DFT results

r2SCAN+rVV10 gives dreyerite (bismuth orthovanadate) a me* of 1.39 mₑ.